Calculations on ZnCdSe2 [P4mm] with rev-vdW-DF2 yield a density of 5.473 g/cm^3, an average nearest-neighbor distance ⟨d_NN⟩ of 2.616 angstrom, a cell parameter a of 5.122 angstrom, a length of lattice vector c of 3.883 angstrom and an average of the 4 shortest interatomic distances from the Zn site of 2.575 angstrom.
With DFT-PBE, we obtain for HfTiSi4 [Amm2] a density of 6.081 g/cm^3, an average nearest-neighbor distance ⟨d_NN⟩ of 2.538 angstrom, a cell parameter a of 3.618 angstrom, a lattice parameter b of 3.613 angstrom, a length of lattice vector c of 14.15 angstrom and an average of the 10 shortest interatomic distances from the Hf site of 2.789 angstrom.
With DFT-PBEsol, we obtain for orthorhombic HgMg2SeTe2 [Imm2] a density of 5.125 g/cm^3, an average nearest-neighbor distance ⟨d_NN⟩ of 2.703 angstrom, a cell parameter a of 4.489 angstrom, a lattice parameter b of 4.500 angstrom, a length of lattice vector c of 18.71 angstrom and an average of the 4 shortest interatomic distances from the Mg site of 2.732 angstrom.
Calculations on trigonal ordered ZrS1.5Se0.5 [P-3m1] with PBE+D3(BJ) yield a density of 4.412 g/cm^3, an average nearest-neighbor distance ⟨d_NN⟩ of 2.577 angstrom, a cell parameter a of 3.660 angstrom, a length of lattice vector c of 23.21 angstrom and an average of the 6 shortest interatomic distances from the Zr site of 2.589 angstrom.
With DFT-PBEsol, we obtain for rhombohedral PdNiSi4 [R-3m] a density of 5.298 g/cm^3, an average nearest-neighbor distance ⟨d_NN⟩ of 2.364 angstrom, a cell parameter a of 3.932 angstrom, a length of lattice vector c of 19.48 angstrom and an average of the 8 shortest interatomic distances from the Pd site of 2.467 angstrom.
Calculations on trigonal HfSi2C3 [P3m1] with DFT-PBEsol yield a density of 6.212 g/cm^3, an average nearest-neighbor distance ⟨d_NN⟩ of 1.930 angstrom, a cell parameter a of 3.217 angstrom, a length of lattice vector c of 16.15 angstrom and an average of the 4 shortest interatomic distances from the Hf site of 2.107 angstrom.
With DFT (LDA), we obtain for cubic ordered BaZr0.5Ti0.5O3 [Fm-3m] (-1% axial strain in the [110] direction) a density of 6.426 g/cm^3, an average nearest-neighbor distance ⟨d_NN⟩ of 2.145 angstrom, a distance from oxygen to the closest atom in its first coordination shell of 1.955 angstrom, a maximum first-shell O–neighbour separation r_max of 2.086 angstrom and an avg. transverse strain ε_T of 0.259 %.
With rev-vdW-DF2, we obtain for trigonal TiSi2C2Sn [P3m1] a density of 4.758 g/cm^3, an average nearest-neighbor distance ⟨d_NN⟩ of 2.075 angstrom, a cell parameter a of 3.105 angstrom, a length of lattice vector c of 10.31 angstrom and an average distance from the Ti site to its first coordination shell of 2.678 angstrom.